DFT results

PBEsol run on ZrTaPt intermetallic [P4/nmm] finished: lowest optical phonon at the zone centre (negative if imaginary) = 57.32 cm⁻¹
HSE06 run on GaB3Sb3As [Pmm2] finished: formation energy = 0.19 eV per atom
HSE06 run on Fe2Ni2Al intermetallic [R-3m] (remark: doubtful: the k-mesh, or the interpolation on it, may be too coarse) finished: lowest optical phonon at the zone centre (negative if imaginary) = -178.5 cm⁻¹
r²SCAN run on Rh2LaSiAs [I4mm] finished: volume = 18.0 Å³ per atom
HSE06 run on Ba2P (barium phosphide) [I4/mmm] finished: volume = 36.0 Å³ per atom
DD-r²SCANH run on Zr2TiS3H3I3 [Cm], on the lattice of Zr2TiS3H3Br3 finished: calculated smallest direct gap = 2.362 eV
r²SCAN run on RbHBrI [Pm] (remark: doubtful) finished: hole mass (harmonic mean over directions) = 0.890 m_e
r²SCAN run on BaRuCoAs2 (barium ruthenium cobalt arsenide) [I-4m2] finished: volume = 20.5 Å³ per atom
PET-OMat-S (machine-learned potential) run on Ti3AlC2 (titanium aluminum carbide 312) [P63/mmc] finished: volume = 12.8 Å³ per atom
WC run on AuCu2PSe4 [I-42m] finished: formation energy = -0.07 eV per atom
LDA run on Co3InN (cobalt indium nitride) [Pm-3m] finished: density of states within about 0.4 eV of the Fermi level = 0.951 states/eV per atom, spin polarisation near the Fermi level = -20.86 %, largest spin moment on one atom = 0.675 μB
MACE-MPA-0 (machine-learned potential) run on RbK2P (rubidium potassium phosphide) [Fm-3m] finished: bulk modulus = 25 GPa
r²SCAN run on MgSrSSe [R3m] finished: static dielectric constant = 13.6
MACE-MPA-0 (machine-learned potential) run on BaLa2Ru intermetallic [R3m] finished: shear modulus (Hill average) = 8.22 GPa, Young's modulus (Hill average) = 21.79 GPa, elastic constant C11 = 40.19 GPa, elastic constant C12 = 20.66 GPa, elastic constant C13 = 12.63 GPa, elastic constant C33 = 24.85 GPa
MS2 run on NaSnAs (sodium tin arsenide) [R3m] finished: formation energy = -0.34 eV per atom
vdW-DF-cx run on Al2Te3 (aluminium telluride) [Cc] (remark: doubtful: it includes the strain energy of another functional's geometry) finished: formation energy = -0.39 eV per atom [experimental value: Al2Te3 (phase not stated): formation enthalpy = -78 kcal/mol (298 K, combustion microbomb calorimetry)]